Computed values

| Compound | Space group | System | Method | Pd vacancy formation energy with RPA correction [eV] |
|---|---|---|---|---|
| Heusler InPd2Sc | Fm-3m | neutral Vac_Pd center | r²SCAN with the RPA's correction | 1.64 |
| Pd2ZrIn | Fm-3m | neutral Pd vacancy | r²SCAN with the RPA's correction | 1.78 |